Calculated properties

formula  space group  system  method  length of the most stretched Ga–As bond at 17.5% shear strain [Å]  length of the most stretched Ga–As bond at 21% shear strain [Å]  length of the most stretched Ga–As bond at 24.5% shear strain [Å]  length of the most stretched Ga–As bond at 28% shear strain [Å]  length of the most stretched Ga–As bond at 31.5% shear strain [Å]  length of the most stretched Ga–As bond at 33.2% shear strain [Å]
GaAs  F-43m  ordered alloy with Mg on 1 of 8 Ga sites, neutral Ga7MgAs8 cell of symmetry F-43m, in shear on (111) along [11-2], other stresses relaxed  r2SCAN  2.536  2.548  2.560  2.576  2.598  2.613